Computed values

Formula  System  Theory  Remark  Result
the reaction CH2CHOH* → CH2COH* + H* on Rh(111)  -  harmonic transition-state theory on RPBE//rev-vdW-DF2  -  log10 of the forward rate constant in s⁻¹ at 200 °C 10.7; log10 of the forward rate constant in s⁻¹ at 300 °C 11.2; log10 of the forward rate constant in s⁻¹ at 400 °C 11.6; base-10 logarithm of the per-site reverse rate constant in s⁻¹ at 300 °C and unit coverages 7.2; log10 of the reactive sticking coefficient at 300 °C -4.5
HCO_ads → CO_ads + H_ads on aluminum-terminated Al3Ti(110)  -  harmonic transition-state theory on r2SCAN+rVV10//rev-vdW-DF2  the same calculation in rev-vdW-DF2 missed its lab check on barriers  log10 of the forward rate constant in s⁻¹ at 200 °C 8.4; log10 of the forward rate constant in s⁻¹ at 300 °C 9.4; log10 of the forward rate constant in s⁻¹ at 400 °C 10.1; base-10 logarithm of the per-site reverse rate constant in s⁻¹ at 300 °C and unit coverages 8.2
decomposition of surface-bound SiClCH3 to surface-bound CH3 and SiCl on silicon-terminated tetragonal WSi2(112)  -  harmonic transition-state theory on rev-vdW-DF2  this method missed its lab check on barriers; the surface itself rearranges; a much lower path may exist  log10 of the forward rate constant in s⁻¹ at 200 °C -0.3; log10 of the forward rate constant in s⁻¹ at 300 °C 2.0; log10 of the forward rate constant in s⁻¹ at 400 °C 3.6; base-10 logarithm of the per-site reverse rate constant in s⁻¹ at 300 °C and unit coverages 0.7
Nb(CH3)_ads → Nb(CH2)_ads + H_ads on silicon-terminated NbSi2(10-12)  -  harmonic transition-state theory on optB88-vdW//rev-vdW-DF2  the same calculation in rev-vdW-DF2 missed its lab check on barriers; the barrier may be too low, as DFT didn't follow the whole path  log10 of the forward rate constant in s⁻¹ at 200 °C -0.2; log10 of the forward rate constant in s⁻¹ at 300 °C 1.8; log10 of the forward rate constant in s⁻¹ at 400 °C 3.3; base-10 logarithm of the per-site reverse rate constant in s⁻¹ at 300 °C and unit coverages 3.2
loss of one O atom from adsorbed HCO to the Ni(111) surface, leaving CH* and O*  -  harmonic transition-state theory on RPBE//rev-vdW-DF2  -  log10 of the forward rate constant in s⁻¹ at 200 °C 1.3; log10 of the forward rate constant in s⁻¹ at 300 °C 3.3; log10 of the forward rate constant in s⁻¹ at 400 °C 4.7; base-10 logarithm of the per-site reverse rate constant in s⁻¹ at 300 °C and unit coverages 0.4
dissociation of adsorbed CH3N(CH2)CH2 into adsorbed CH3N(CH)CH2 and H on the Al/Ir-terminated IrAl(110) surface  -  harmonic transition-state theory on rev-vdW-DF2  this method missed its lab check on barriers  log10 of the forward rate constant in s⁻¹ at 200 °C 4.0; log10 of the forward rate constant in s⁻¹ at 300 °C 5.6; log10 of the forward rate constant in s⁻¹ at 400 °C 6.7; base-10 logarithm of the per-site reverse rate constant in s⁻¹ at 300 °C and unit coverages 1.2
reaction Sc(CH3CH(CH2)CH3)Br2* → Sc(CH3C(CH2)CH3)Br2* + H* on Al/Sc-terminated Al3Sc(111)  -  harmonic transition-state theory on r2SCAN+rVV10//rev-vdW-DF2  the same calculation in rev-vdW-DF2 missed its lab check on barriers; the barrier may be too low, as DFT didn't follow the whole path  log10 of the forward rate constant in s⁻¹ at 200 °C 7.6; log10 of the forward rate constant in s⁻¹ at 300 °C 8.6; log10 of the forward rate constant in s⁻¹ at 400 °C 9.2; base-10 logarithm of the per-site reverse rate constant in s⁻¹ at 300 °C and unit coverages 6.2
the reaction CH2N* → CH2* + N* on Ru(10-11)  -  harmonic transition-state theory on optB88-vdW//rev-vdW-DF2  the same calculation in rev-vdW-DF2 missed its lab check on barriers  log10 of the forward rate constant in s⁻¹ at 200 °C 1.3; log10 of the forward rate constant in s⁻¹ at 300 °C 3.4; log10 of the forward rate constant in s⁻¹ at 400 °C 4.9; base-10 logarithm of the per-site reverse rate constant in s⁻¹ at 300 °C and unit coverages -1.5
the reaction SiClOC(CH3)(CHC(CH3)(O))* → SiOC(CH3)(CHC(CH3)(O))* + Cl* on Si-terminated NiSi2(111)  -  harmonic transition-state theory on RPBE//rev-vdW-DF2  -  log10 of the forward rate constant in s⁻¹ at 200 °C 5.1; log10 of the forward rate constant in s⁻¹ at 300 °C 6.4; log10 of the forward rate constant in s⁻¹ at 400 °C 7.4; base-10 logarithm of the per-site reverse rate constant in s⁻¹ at 300 °C and unit coverages 5.1
the reaction CH3C(CH)CH2* → CH3C(CH)CH* + H* on W(110)  -  harmonic transition-state theory on rev-vdW-DF2  this method missed its lab check on barriers  log10 of the forward rate constant in s⁻¹ at 200 °C 11.3; log10 of the forward rate constant in s⁻¹ at 300 °C 11.7; log10 of the forward rate constant in s⁻¹ at 400 °C 12.0; base-10 logarithm of the per-site reverse rate constant in s⁻¹ at 300 °C and unit coverages 5.8
the reaction IrCl* → Ir* + Cl* on Ir(111) precovered with 16.5 Si per nm²  1.03 nm² cell  harmonic transition-state theory on rev-vdW-DF2  this method missed its lab check on clean surfaces' barriers; the surface itself rearranges; the layer rearranges into a lower form than its reference; an adsorbed state may be short-lived; the layer has a lower arrangement that the search missed; the saddle has no imaginary mode on a rigid slab; counts from the reactant's rearranged layer; the top may be too high, as its layer is in a higher form than the reactant's; the layer is metastable  log10 of the forward rate constant in s⁻¹ at 200 °C 7.8; log10 of the forward rate constant in s⁻¹ at 300 °C 8.6; log10 of the forward rate constant in s⁻¹ at 400 °C 9.2
reaction HCl* → Cl* + H* on Si-terminated C54-TiSi2(111) precovered with 8.8 Si per nm²  lateral cell area: 1.36 nm²  harmonic transition-state theory on optB88-vdW//rev-vdW-DF2  the same calculation in rev-vdW-DF2 missed its lab check on clean surfaces' barriers  log10 of the forward rate constant in s⁻¹ at 200 °C 9.0; log10 of the forward rate constant in s⁻¹ at 300 °C 9.5; log10 of the forward rate constant in s⁻¹ at 400 °C 9.8; base-10 logarithm of the per-site reverse rate constant in s⁻¹ at 300 °C and unit coverages 2.3; log10 of the reactive sticking coefficient at 300 °C -2.4
TiF2(ads) → TiF(ads) + F(ads) on Al-terminated γ-TiAl(110)  -  harmonic transition-state theory on RPBE//rev-vdW-DF2  may include the slab's own magnetism  log10 of the forward rate constant in s⁻¹ at 200 °C 1.3; log10 of the forward rate constant in s⁻¹ at 300 °C 3.4; log10 of the forward rate constant in s⁻¹ at 400 °C 4.8; base-10 logarithm of the per-site reverse rate constant in s⁻¹ at 300 °C and unit coverages 8.8
elementary step Rh(C2H4)* → Rh* + C2H4* on the Al/Rh-terminated RhAl(110) slab  -  harmonic transition-state theory on r2SCAN+rVV10//rev-vdW-DF2  the same calculation in rev-vdW-DF2 missed its lab check on barriers  log10 of the forward rate constant in s⁻¹ at 200 °C 5.6; log10 of the forward rate constant in s⁻¹ at 300 °C 6.7; log10 of the forward rate constant in s⁻¹ at 400 °C 7.5; base-10 logarithm of the per-site reverse rate constant in s⁻¹ at 300 °C and unit coverages 9.7
dissociation of adsorbed SiFCH3 into adsorbed SiCH3 and F on the Co/Si-terminated CoSi(100) surface  -  harmonic transition-state theory on optB88-vdW//rev-vdW-DF2  the same calculation in rev-vdW-DF2 missed its lab check on barriers  log10 of the forward rate constant in s⁻¹ at 200 °C 5.6; log10 of the forward rate constant in s⁻¹ at 300 °C 6.6; log10 of the forward rate constant in s⁻¹ at 400 °C 7.3; base-10 logarithm of the per-site reverse rate constant in s⁻¹ at 300 °C and unit coverages 10.4
loss of one O atom from adsorbed CH3C(CH)NC(CH3)(O)NC(CH2)CH2 to the Cu(111) surface, leaving CH3C(CH)NC(CH3)NC(CH2)CH2* and O*  -  harmonic transition-state theory on optB88-vdW//rev-vdW-DF2  the same calculation in rev-vdW-DF2 missed its lab check on barriers  log10 of the forward rate constant in s⁻¹ at 200 °C 9.8; log10 of the forward rate constant in s⁻¹ at 300 °C 10.4; log10 of the forward rate constant in s⁻¹ at 400 °C 10.8; base-10 logarithm of the per-site reverse rate constant in s⁻¹ at 300 °C and unit coverages 3.6
dissociation of adsorbed SiH3Cl into adsorbed SiH3 and Cl on the Si/Ti-terminated Ti5Si3(0001) surface  -  harmonic transition-state theory on rev-vdW-DF2  this method missed its lab check on barriers; the program warned about an electronic state; an earlier saddle may be higher; it probably has a faster way to split; no saddle, and the path may rise further  log10 of the forward rate constant in s⁻¹ at 200 °C 12.6; log10 of the forward rate constant in s⁻¹ at 300 °C 12.6; log10 of the forward rate constant in s⁻¹ at 400 °C 12.7; base-10 logarithm of the per-site reverse rate constant in s⁻¹ at 300 °C and unit coverages -0.4; log10 of the reactive sticking coefficient at 300 °C 0.0
reaction Mo(CH2CHCH2)Cp(CO)2* + O* → Mo(cyclo[CCHCHCHCH])(CH2CHCH2)(CO)2* + OH* on Mo(321)  -  harmonic transition-state theory on rev-vdW-DF2  this method missed its lab check on barriers; the barrier may be far too high, as the path may not begin at the reactant's lowest pose  log₁₀(k_1/s⁻¹), forward step, per site with θ = 1 for each adsorbed reactant, T = 200 °C -19.6; log₁₀(k_1/s⁻¹), forward step, per site with θ = 1 for each adsorbed reactant, T = 300 °C -13.8; log₁₀(k_1/s⁻¹), forward step, per site with θ = 1 for each adsorbed reactant, T = 400 °C -9.7; base-10 logarithm of the per-site reverse rate constant in s⁻¹ at 300 °C and unit coverages -16.0
surface reaction cyclo[CH(SiH3)CHCHCHCH](ads) → cyclo[CH(SiH2)CHCHCHCH](ads) + H(ads) on IrSi(011) (Si termination, b < a < c setting)  -  harmonic transition-state theory on r2SCAN+rVV10//rev-vdW-DF2  the same calculation in rev-vdW-DF2 missed its lab check on barriers; it probably has a faster way to split; DFT didn't follow the whole path  log10 of the forward rate constant in s⁻¹ at 200 °C 3.6; log10 of the forward rate constant in s⁻¹ at 300 °C 5.1; log10 of the forward rate constant in s⁻¹ at 400 °C 6.1; base-10 logarithm of the per-site reverse rate constant in s⁻¹ at 300 °C and unit coverages -9.2; log10 of the reactive sticking coefficient at 300 °C 0.0
reaction AlH(N(CH3)2)2* → AlH(N(CH3)2)* + N(CH3)2* on Al-terminated RuAl(100)  -  harmonic transition-state theory on r2SCAN+rVV10//rev-vdW-DF2  the same calculation in rev-vdW-DF2 missed its lab check on barriers  log10 of the forward rate constant in s⁻¹ at 200 °C -2.4; log10 of the forward rate constant in s⁻¹ at 300 °C 0.4; log10 of the forward rate constant in s⁻¹ at 400 °C 2.4; base-10 logarithm of the per-site reverse rate constant in s⁻¹ at 300 °C and unit coverages 10.3; log10 of the reactive sticking coefficient at 300 °C 0.0
H atom transfer from adsorbed CH3C(CH2)NCCH3 to the Al-terminated θ-CuAl2(001) surface, leaving CH3CNC(CH2)CH2*  -  harmonic transition-state theory on RPBE//rev-vdW-DF2  -  log10 of the forward rate constant in s⁻¹ at 200 °C 0.7; log10 of the forward rate constant in s⁻¹ at 300 °C 2.9; log10 of the forward rate constant in s⁻¹ at 400 °C 4.4; base-10 logarithm of the per-site reverse rate constant in s⁻¹ at 300 °C and unit coverages 4.6
reaction CHCHC* → C2H2* + C* on Ni/Si-terminated NiSi(010) (axes b < a < c)  -  harmonic transition-state theory on RPBE//rev-vdW-DF2  the barrier may be too low, as DFT didn't follow the whole path  log10 of the forward rate constant in s⁻¹ at 200 °C -0.6; log10 of the forward rate constant in s⁻¹ at 300 °C 1.8; log10 of the forward rate constant in s⁻¹ at 400 °C 3.5; base-10 logarithm of the per-site reverse rate constant in s⁻¹ at 300 °C and unit coverages 5.4
adsorbed MoH2 + adsorbed H → adsorbed MoH + adsorbed H2 on Si-terminated Mo3Si(110)  -  harmonic transition-state theory on r2SCAN+rVV10//rev-vdW-DF2  the same calculation in rev-vdW-DF2 missed its lab check on barriers  log₁₀(k_1/s⁻¹), forward step, per site with θ = 1 for each adsorbed reactant, T = 200 °C 10.5; log₁₀(k_1/s⁻¹), forward step, per site with θ = 1 for each adsorbed reactant, T = 300 °C 11.1; log₁₀(k_1/s⁻¹), forward step, per site with θ = 1 for each adsorbed reactant, T = 400 °C 11.5; base-10 logarithm of the per-site reverse rate constant in s⁻¹ at 300 °C and unit coverages 11.2
conversion of Ta(NH3)Br5* to Ta(HBr)(NH2)Br4* on N-terminated ε-TaN(10-11)  -  harmonic transition-state theory on r2SCAN+rVV10//rev-vdW-DF2  the same calculation in rev-vdW-DF2 missed its lab check on barriers; the path may rise further; only an estimate, as no saddle converged  log10 of the forward rate constant in s⁻¹ at 200 °C 5.0; log10 of the forward rate constant in s⁻¹ at 300 °C 6.4; log10 of the forward rate constant in s⁻¹ at 400 °C 7.4